First-principles data

At the r²SCAN level, an O atom (neighbours Ga at 1.95 Å (which has 5 O), In at 2.11 Å (5 O), Ga at 2.17 Å (4 O), In at 2.26 Å (6 O); 2.43 Å from the defect) at an O vacancy with one H 2.8 Å away (charge -1; as H on metal; the missing O was bonded to 2 In and 2 Ga; the metals nearest to the vacant site are In at 1.8 Å, Ga at 1.9 Å, In at 2.2 Å, Ga at 2.5 Å and Ga at 3.6 Å) in amorphous In-Ga oxide (In:Ga = 2:1) (remark: not checked against measurements; a learned potential made the glass; metals trap two of the electrons, and in HSE06 such forms are almost never as stable as charge +1; includes a lasting rearrangement of the glass; without the cell's charged background, about 0.2 eV higher per unit of positive charge; with the core hole its sign may differ) shows an initial-state O 1s core-level shift (CLS) from the mean O binding energy in the defect-free film of -0.01 eV and an initial-state O 1s core-level shift (CLS) from the same atom's binding energy in the pristine structure of 0.46 eV. According to r²SCAN, an O atom (bonded to 1 In and 2 Ga; 3.51 Å from the defect) at an O vacancy (charge +2; the missing O was bonded to 1 Ga and 2 Zn; nearest metals Zn at 2.4 Å, Zn at 2.5 Å, Ga at 3.0 Å, Zn at 3.1 Å and Ga at 3.3 Å) in amorphous In-Ga-Zn-O (In:Ga:Zn = 1:1:2) (remark: not checked against measurements; a learned potential made the glass; without the cell's charged background, about 0.2 eV higher per unit of positive charge; with the core hole its sign may differ) has an initial-state O 1s core-level shift (CLS) from the mean O binding energy in the defect-free film of 0.85 eV and an initial-state O 1s core-level shift (CLS) from the same atom's binding energy in the pristine structure of 0.33 eV. According to r²SCAN, an O atom (bonded to 1 In and 2 Ga; 3.15 Å from the defect) at interstitial H (charge +1; as a hydroxyl; nearest metals Zn at 2.4 Å, Ga at 2.6 Å, In at 2.7 Å, Ga at 2.9 Å and Ga at 3.3 Å) in amorphous In-Ga-Zn-O (In:Ga:Zn = 1:4:1) (remark: not checked against measurements; a learned potential made the glass; without the cell's charged background, about 0.2 eV higher per unit of positive charge; with the core hole its sign may differ) has an initial-state O 1s core-level shift (CLS) from the mean O binding energy in the defect-free film of 0.26 eV and an initial-state O 1s core-level shift (CLS) from the same atom's binding energy in the pristine structure of 0.07 eV. At the r²SCAN level, an O atom (bonded to 1 Ga and 2 Zn; 3.79 Å from the defect) at an O vacancy (charge +2; the missing O was bonded to 1 Ga and 2 Zn; nearest metals Zn at 1.9 Å, Ga at 2.2 Å, Zn at 2.6 Å, Ga at 3.2 Å and Ga at 3.9 Å) in gallium zinc oxide (amorphous, 1 Ga per 2 Zn) (remark: not checked against measurements; a learned potential made the glass; includes a lasting rearrangement of the glass; without the cell's charged background, about 0.2 eV higher per unit of positive charge; with the core hole its sign may differ) shows an initial-state O 1s core-level shift (CLS) from the mean O binding energy in the defect-free film of -0.12 eV and an initial-state O 1s core-level shift (CLS) from the same atom's binding energy in the pristine structure of -0.09 eV. According to r²SCAN, an O atom (bonded to 1 Ga and 2 Zn; 3.03 Å from the defect) at an O vacancy (charge 0; the missing O was bonded to 1 In and 2 Zn; nearest metals Zn at 1.6 Å, Zn at 1.7 Å, In at 1.8 Å, Zn at 2.8 Å and In at 3.0 Å) in amorphous In-Ga-Zn-O (In:Ga:Zn = 1:1:4) (remark: not checked against measurements; a learned potential made the glass; with the core hole its sign may differ) has an initial-state O 1s core-level shift (CLS) from the mean O binding energy in the defect-free film of -0.76 eV and an initial-state O 1s core-level shift (CLS) from the same atom's binding energy in the pristine structure of -0.27 eV. At the r²SCAN level, an O atom (bonded to 1 In and 2 Ga; 3.13 Å from the defect) at interstitial H (charge +1; as a hydroxyl; nearest metals Ga at 2.5 Å, Ga at 2.6 Å, In at 2.7 Å, Ga at 3.2 Å and Ga at 3.4 Å) in amorphous In-Ga oxide (In:Ga = 1:5) (remark: not checked against measurements; a learned potential made the glass; includes a lasting rearrangement of the glass; without the cell's charged background, about 0.2 eV higher per unit of positive charge; with the core hole its sign may differ) shows an initial-state O 1s core-level shift (CLS) from the mean O binding energy in the defect-free film of 0.56 eV and an initial-state O 1s core-level shift (CLS) from the same atom's binding energy in the pristine structure of 0.43 eV. According to r²SCAN, an O atom (bonded to 3 Ga; 2.53 Å from the defect) at interstitial H (charge -1; as a hydroxyl; nearest metals Ga at 2.3 Å, Ga at 2.4 Å, Ga at 2.6 Å, Ga at 2.7 Å and Zn at 3.1 Å) in amorphous Ga-Zn oxide (Ga:Zn = 5:1) (remark: not checked against measurements; a learned potential made the glass; metals trap two of the electrons; without the cell's charged background, about 0.2 eV higher per unit of positive charge; with the core hole its sign may differ) has an initial-state O 1s core-level shift (CLS) from the mean O binding energy in the defect-free film of -0.26 eV and an initial-state O 1s core-level shift (CLS) from the same atom's binding energy in the pristine structure of -0.56 eV. According to r²SCAN, an O atom (bonded to 2 In and 1 Ga; 2.65 Å from the defect) at an O vacancy holding two H (charge 0; as two H on metals; the missing O was bonded to 1 In and 2 Ga; nearest metals Ga at 2.1 Å, In at 2.1 Å, Ga at 2.4 Å, Ga at 3.2 Å and In at 3.7 Å) in amorphous In-Ga-Zn-O (In:Ga:Zn = 3:2:1) (remark: not checked against measurements; a learned potential made the glass; with the core hole its sign may differ) has an initial-state O 1s core-level shift (CLS) from the mean O binding energy in the defect-free film of -0.52 eV and an initial-state O 1s core-level shift (CLS) from the same atom's binding energy in the pristine structure of -0.15 eV. At the r²SCAN level, an O atom (bonded to 3 Ga; 3.63 Å from the defect) at interstitial H (charge +1; as a hydroxyl; nearest metals Ga at 2.5 Å, Ga at 2.5 Å, Ga at 2.8 Å, Ga at 2.9 Å and Ga at 3.2 Å) in amorphous-phase Ga2O3 (remark: not checked against measurements; a learned potential made the glass; includes a lasting rearrangement of the glass; without the cell's charged background, about 0.2 eV higher per unit of positive charge; with the core hole its sign may differ) shows an initial-state O 1s core-level shift (CLS) from the mean O binding energy in the defect-free film of 0.15 eV and an initial-state O 1s core-level shift (CLS) from the same atom's binding energy in the pristine structure of 0.18 eV. At the r²SCAN level, an O atom (bonded to 1 In and 3 Ga; to 1 In and 2 Ga without the defect; 2.77 Å from the defect) at interstitial H (charge -1; as a hydroxyl; nearest metals Ga at 2.4 Å, Ga at 2.6 Å, In at 2.6 Å, Ga at 2.7 Å and In at 3.0 Å) in amorphous In-Ga oxide (In:Ga = 1:2) (remark: not checked against measurements; a learned potential made the glass; metals trap two of the electrons, and in HSE06 such forms are almost never as stable as charge +1; without the cell's charged background, about 0.2 eV higher per unit of positive charge; with the core hole its sign may differ) shows an initial-state O 1s core-level shift (CLS) from the mean O binding energy in the defect-free film of 0.28 eV and an initial-state O 1s core-level shift (CLS) from the same atom's binding energy in the pristine structure of 0.07 eV. According to r²SCAN, an O atom (bonded to 1 In and 2 Ga; 3.93 Å from the defect) at an O vacancy holding one H (charge +1; as H on metal; the missing O was bonded to 1 In and 2 Ga; nearest metals Ga at 1.9 Å, In at 2.2 Å, Ga at 2.4 Å, Ga at 2.9 Å and Ga at 3.5 Å) in indium gallium oxide (amorphous, 1 In per 1 Ga) (remark: not checked against measurements; a learned potential made the glass; without the cell's charged background, about 0.2 eV higher per unit of positive charge; with the core hole its sign may differ) has an initial-state O 1s core-level shift (CLS) from the mean O binding energy in the defect-free film of 0.12 eV and an initial-state O 1s core-level shift (CLS) from the same atom's binding energy in the pristine structure of 0.07 eV. At the r²SCAN level, an O atom (neighbours Zn at 2.01 Å (which has 4 O), Zn at 2.02 Å (4 O), In at 2.17 Å (5 O), In at 2.36 Å (5 O); 2.58 Å from the defect) at an O vacancy (charge +2; the missing O was bonded to 2 In and 2 Zn; nearest metals In at 2.4 Å, In at 2.5 Å, Zn at 2.5 Å, Zn at 2.9 Å and Zn at 2.9 Å) in indium zinc oxide (amorphous, 1 In per 3 Zn) (remark: not checked against measurements; a learned potential made the glass; without the cell's charged background, about 0.2 eV higher per unit of positive charge; with the core hole its sign may differ) shows an initial-state O 1s core-level shift (CLS) from the mean O binding energy in the defect-free film of 0.74 eV and an initial-state O 1s core-level shift (CLS) from the same atom's binding energy in the pristine structure of 0.51 eV. According to r²SCAN, an O atom (bonded to 1 Ga and 3 Zn; 3.08 Å from the defect) at interstitial H (charge -1; as a hydroxyl; nearest metals Ga at 2.3 Å, Zn at 2.3 Å, Zn at 2.6 Å, Zn at 2.7 Å and Zn at 2.8 Å) in amorphous In-Ga-Zn-O (In:Ga:Zn = 1:3:6) (remark: not checked against measurements; a learned potential made the glass; metals trap two of the electrons, and in HSE06 such forms are almost never as stable as charge +1; without the cell's charged background, about 0.2 eV higher per unit of positive charge; with the core hole its sign may differ) has an initial-state O 1s core-level shift (CLS) from the mean O binding energy in the defect-free film of -0.17 eV and an initial-state O 1s core-level shift (CLS) from the same atom's binding energy in the pristine structure of -0.15 eV. At the r²SCAN level, an O atom (bonded to 2 In and 1 Zn; 3.31 Å from the defect) at an O vacancy with one H 4.2 Å away (charge -1; as H on metal; the missing O was bonded to 2 In and 2 Zn; the metals nearest to the vacant site are In at 1.6 Å, Zn at 2.0 Å, Zn at 2.5 Å, In at 3.1 Å and Zn at 3.3 Å) in indium zinc oxide (amorphous, 1 In per 2 Zn) (remark: not checked against measurements; a learned potential made the glass; it may ionize in a larger cell; metals trap two of the electrons, and in HSE06 such forms are almost never as stable as charge +1; without the cell's charged background, about 0.2 eV higher per unit of positive charge; with the core hole its sign may differ) shows an initial-state O 1s core-level shift (CLS) from the mean O binding energy in the defect-free film of -0.37 eV and an initial-state O 1s core-level shift (CLS) from the same atom's binding energy in the pristine structure of -0.07 eV. According to r²SCAN, an O atom (neighbours Ga at 2.08 Å (which has 4 O), In at 2.09 Å (5 O), In at 2.19 Å (6 O), In at 2.31 Å (6 O); 2.68 Å from the defect) at an O vacancy holding one H (charge +1; as H on metal; the missing O was bonded to 2 In and 1 Ga; nearest metals Ga at 1.8 Å, In at 2.1 Å, In at 2.6 Å, In at 3.2 Å and In at 3.7 Å) in amorphous In-Ga-Zn-O (In:Ga:Zn = 3:1:1) (remark: not checked against measurements; a learned potential made the glass; without the cell's charged background, about 0.2 eV higher per unit of positive charge; with the core hole its sign may differ) has an initial-state O 1s core-level shift (CLS) from the mean O binding energy in the defect-free film of 0.40 eV and an initial-state O 1s core-level shift (CLS) from the same atom's binding energy in the pristine structure of 0.59 eV. At the r²SCAN level, an O atom (bonded to 1 In and 3 Zn; 2.49 Å from the defect) at interstitial H (charge -1; as a hydroxyl; nearest metals Zn at 2.4 Å, Zn at 2.5 Å, Zn at 2.5 Å, Zn at 2.6 Å and In at 3.0 Å) in indium zinc oxide (amorphous, 2 In per 1 Zn) (remark: not checked against measurements; a learned potential made the glass; it may ionize in a larger cell; metals trap two of the electrons, and in HSE06 such forms are almost never as stable as charge +1; without the cell's charged background, about 0.2 eV higher per unit of positive charge; with the core hole its sign may differ) shows an initial-state O 1s core-level shift (CLS) from the mean O binding energy in the defect-free film of -0.07 eV and an initial-state O 1s core-level shift (CLS) from the same atom's binding energy in the pristine structure of -0.03 eV.